1. a shorted capacitor of wurtzite Al0.67Sc0.33N (0001) between W(110) electrodes, 8 cation planes thick, ordered alloy with zigzag chains of the rarer cation, bcc W strained to fit the film, abrupt single-domain model, with 1 N added for each outermost cation at its top interface, polarized away from the top interface: HSE06 band edges on the r2SCAN+rVV10 line-up (remark: this method missed its lab check; an electrode reconstructed) electron barrier (interface that the polarization points away from) 2.74 eV, electron barrier (interface that the polarization points toward) 1.67 eV, hole barrier (interface that the polarization points away from) 1.18 eV, hole barrier (interface that the polarization points toward) 2.25 eV
2. a shorted capacitor of polar (Pca21) Hf0.5Zr0.5O2 (001) between Re(0001) electrodes, 8 cation planes thick, ordered alloy, hcp Re strained to fit the film, abrupt single-domain model, polarization counted from cubic fluorite: PBEsol on r2SCAN+rVV10 geometries (remark: the same calculation in HSE06 missed its lab check; the electrode is strained by up to 5.5%) electron barrier (interface that the polarization points away from) 1.31 eV, electron barrier (interface that the polarization points toward) 2.17 eV, hole barrier (interface that the polarization points away from) 2.76 eV, hole barrier (interface that the polarization points toward) 1.89 eV
3. polar Pca2_1 Hf₀.₅Zr₀.₅O₂(001) slab between the Ti faces of two TiN(111) electrodes shorted together, 8 cation planes thick, ordered alloy, rock-salt TiN strained to fit the film, abrupt single-domain model, polarization counted from cubic fluorite, with Hf in place of all the outermost cations at its top interface, polarized toward the top interface: r2SCAN+rVV10 (remark: the same calculation in HSE06 missed its lab check) electron barrier (interface that the polarization points away from) 0.91 eV, electron barrier (interface that the polarization points toward) 0.99 eV, hole barrier (interface that the polarization points away from) 3.72 eV, hole barrier (interface that the polarization points toward) 3.64 eV
4. a shorted capacitor of wurtzite AlN (0001) between TaC(110) electrodes, 8 cation planes thick, rock-salt TaC strained to fit the film, abrupt single-domain model: PBEsol on r2SCAN+rVV10 geometries (remark: the same calculation in HSE06 missed its lab check; an electrode reconstructed) electron barrier (interface that the polarization points away from) 2.23 eV, electron barrier (interface that the polarization points toward) 2.14 eV, hole barrier (interface that the polarization points away from) 1.99 eV, hole barrier (interface that the polarization points toward) 2.08 eV
5. short-circuited W(110)/Hf₀.₅Zr₀.₅O₂(001)/W(110) capacitor with a polar Pca2_1 film, 8 cation planes thick, ordered alloy, bcc W strained to fit the film, abrupt single-domain model, polarization counted from cubic fluorite, with Mo in place of all the outermost cations and 1 O added for each outermost cation at its top interface, polarized toward the top interface: spin-polarized r2SCAN+rVV10 on geometries relaxed without spin (remark: the same calculation in HSE06 missed its lab check) electron barrier (interface that the polarization points away from) 1.57 eV, electron barrier (interface that the polarization points toward) 2.23 eV, hole barrier (interface that the polarization points away from) 3.05 eV, hole barrier (interface that the polarization points toward) 2.40 eV
6. wurtzite Al₀.₆₇Sc₀.₃₃N(0001) thin-film capacitor with its top and bottom Mo(110) electrodes shorted together, 8 cation planes thick, ordered alloy with zigzag chains of the rarer cation, bcc Mo strained to fit the film, single domain, with Si in place of all the outermost cations at its top interface, polarized toward the top interface: PBEsol on r2SCAN+rVV10 geometries (remark: the same calculation in HSE06 missed its lab check) electron barrier (interface that the polarization points away from) 0.80 eV, electron barrier (interface that the polarization points toward) 1.72 eV, hole barrier (interface that the polarization points away from) 2.09 eV, hole barrier (interface that the polarization points toward) 1.17 eV
7. short-circuited Ta(110)/ZrO₂(001)/Ta(110) capacitor with a polar Pca2_1 film, 8 cation planes thick, bcc Ta strained to fit the film, abrupt single-domain model, polarization counted from cubic fluorite: PBEsol on r2SCAN+rVV10 geometries (remark: the same calculation in HSE06 missed its lab check) electron barrier (interface that the polarization points away from) 0.78 eV, electron barrier (interface that the polarization points toward) 1.21 eV
8. a shorted capacitor of polar (Pca21) Hf0.5Zr0.5O2 (001) between Mo(110) electrodes, 8 cation planes thick, ordered alloy, bcc Mo strained to fit the film, abrupt single-domain model, polarization counted from cubic fluorite, with Mg in place of all the outermost cations and 1 O removed for each outermost cation at its top interface, polarized away from the top interface: LDA on r2SCAN+rVV10 geometries (remark: the same calculation in HSE06 missed its lab check; the film became distorted at an interface) electron barrier (interface that the polarization points away from) 2.14 eV, electron barrier (interface that the polarization points toward) 1.09 eV, hole barrier (interface that the polarization points away from) 1.85 eV, hole barrier (interface that the polarization points toward) 2.90 eV
9. a shorted capacitor of tetragonal (P4mm) BaTiO3 (001) on SrO-ended SrRuO3(001) and under Ir(001), 17 cation planes thick, ending in TiO2, cubic perovskite SrRuO3 and fcc Ir strained to fit the film, abrupt single-domain model, polarized away from the top interface: TASK on r2SCAN+rVV10 geometries (remark: the same calculation in HSE06 missed its lab check; sensitive to spin; a band edge is near the Fermi level in r2SCAN+rVV10, so carriers may spill into the film) electron barrier (interface that the polarization points away from) 0.57 eV, electron barrier (interface that the polarization points toward) 0.27 eV, hole barrier (interface that the polarization points away from) 2.04 eV, hole barrier (interface that the polarization points toward) 2.35 eV
10. short-circuited TiN(111)/wz-Al₀.₆₇Sc₀.₃₃N(0001)/TiN(111) heterostructure with each electrode terminated by its Ti plane, 8 cation planes thick, ordered alloy with zigzag chains of the rarer cation, rock-salt TiN strained to fit the film, single domain, with In in place of all the outermost cations at its top interface, polarized away from the top interface: PBEsol on r2SCAN+rVV10 geometries (remark: the same calculation in HSE06 missed its lab check; the electrode is strained by up to 5.6%; an interface reacted) electron barrier (interface that the polarization points away from) 1.57 eV, electron barrier (interface that the polarization points toward) 1.35 eV, hole barrier (interface that the polarization points away from) 1.13 eV, hole barrier (interface that the polarization points toward) 1.35 eV
11. a shorted capacitor of polar (Pca21) Hf0.5Zr0.5O2 (001) between Si-ended CoSi2(001) electrodes, 8 cation planes thick, ordered alloy, fluorite-type CoSi2 strained to fit the film, abrupt single-domain model, polarization counted from cubic fluorite, with 1 O added for each outermost cation at its top interface, polarized toward the top interface: PBEsol on r2SCAN+rVV10 geometries (remark: the same calculation in HSE06 missed its lab check; the electrode is strained by up to 5.1%; an electrode reconstructed) electron barrier (interface that the polarization points away from) 1.22 eV, electron barrier (interface that the polarization points toward) 0.96 eV, hole barrier (interface that the polarization points away from) 2.80 eV, hole barrier (interface that the polarization points toward) 3.06 eV
12. a shorted capacitor of monoclinic (P21/c) HfO2 (001) between Ru(0001) electrodes, 8 cation planes thick, clamped to the polar phase's lattice, twofold axis a along the polar phase's long axis, hcp Ru strained to fit the film, abrupt single-domain model: RPBE on r2SCAN+rVV10 geometries (remark: the same calculation in HSE06 missed its lab check; the electrode is strained by up to 6.4%) electron barrier (mean of both interfaces) 1.33 eV, hole barrier (mean of both interfaces) 2.91 eV
13. a shorted capacitor of polar (Pca21) ZrO2 (001) between Mo(110) electrodes, 8 cation planes thick, bcc Mo strained to fit the film, abrupt single-domain model, polarization counted from cubic fluorite, with 1/2 O added and 1/2 H added for each outermost cation at its top interface, polarized away from the top interface: PBEsol with a finer k-mesh on r2SCAN+rVV10 geometries (remark: the same calculation in HSE06 missed its lab check) electron barrier (interface that the polarization points away from) 1.03 eV, electron barrier (interface that the polarization points toward) 1.18 eV, hole barrier (interface that the polarization points away from) 2.80 eV, hole barrier (interface that the polarization points toward) 2.66 eV
14. MFM capacitor at 0 V (ferroelectric: tetragonal P4mm PbTiO₃ (001), both electrodes: Pt (001)), 17 cation planes thick, ending in TiO2, fcc Pt strained to fit the film, abrupt single-domain model, with Al in place of all the outermost cations at its top interface, polarized toward the top interface: RPBE on r2SCAN+rVV10 geometries (remark: the same calculation in HSE06 missed its lab check; carriers spilled into the film in r2SCAN+rVV10, so barriers and fields reflect a pinned band edge, not the interface) electron barrier (interface that the polarization points away from) 0.64 eV, electron barrier (interface that the polarization points toward) -0.16 eV, hole barrier (interface that the polarization points away from) 1.11 eV, hole barrier (interface that the polarization points toward) 1.91 eV
15. wurtzite Zn₀.₆₇Mg₀.₃₃O(0001) sandwiched between short-circuited Zr-terminated ZrB₂(0001) electrodes, 8 cation planes thick, ordered alloy with zigzag chains of the rarer cation, AlB2-type ZrB2 strained to fit the film, single domain: r2SCAN+rVV10 (remark: the same calculation in HSE06 missed its lab check; an interface reacted; sensitive to the k-mesh; carriers spilled into the film in r2SCAN+rVV10, so barriers and fields reflect a pinned band edge, not the interface) electron barrier (interface that the polarization points away from) -0.84 eV, electron barrier (interface that the polarization points toward) 0.14 eV, hole barrier (interface that the polarization points away from) 2.96 eV, hole barrier (interface that the polarization points toward) 1.98 eV
16. a shorted capacitor of wurtzite AlN (0001) between Pt(111) electrodes, 8 cation planes thick, fcc Pt strained to fit the film, abrupt single-domain model, with 1 N removed and 1 O added for each outermost cation at its top interface, polarized toward the top interface: LDA on r2SCAN+rVV10 geometries (remark: the same calculation in HSE06 missed its lab check; an electrode reconstructed) electron barrier (interface that the polarization points away from) 3.01 eV, electron barrier (interface that the polarization points toward) 0.57 eV, hole barrier (interface that the polarization points away from) 1.23 eV, hole barrier (interface that the polarization points toward) 3.66 eV